| formula | symmetry | system | functional | remark | result |
|---|---|---|---|---|---|
| Ca4PdIn | C2/c, #15 | (010) surface, 13.8 Å thin film | r²SCAN | - | DOS within ~0.2 eV of EF 0.640 states/eV per atom |
| TeAsCl | - | substitutional S impurity at the Cl site in a sheet, substituted fraction x = 1/12 | LDA | doubtful | work function Φ 5.48 eV |
| Mg3Zr | P63/mmc | neutral Mg vacancy, 24-atom cell, Zr-rich | LDA | doubtful: it includes the strain energy of another functional's geometry | E_form 2.24 eV |
| LaCoRhPt3 | Imma, #74 | - | r²SCAN | not the ground state | atomic volume 17.9 Å³ per atom |